With HSE06 on r2SCAN+rVV10 geometries, we obtain for the polar Pca2₁ phase of HfO2 with 18.8 cat.% Yb and compensating vacancies on 4.69% of O sites (stress-free, one quasi-random Hf26Yb6O61 cell) (remark: not checked against measurements; the polar phase is strongly distorted; a more distorted form of the stress-free polar phase is lower; 4f levels left out) a computed band gap (counting any defect levels) of 5.66 eV.